Calculated properties

GaMe3 adsorbed on bare Ru(10-10), coverage 1.09 per nm², intact by rev-vdW-DF2 (remark: at best metastable, as a reacted form is lower in r2SCAN+rVV10) → shortest bond from adsorbate C to surface Ru 2.59 Å